DFT results

Ba3SiI2 (Fddd) / r²SCAN / net magnetic moment μ: 0.0 μB per atom
Ti2Al (P63/mmc) / r²SCAN / net magnetic moment μ: 0.0 μB per atom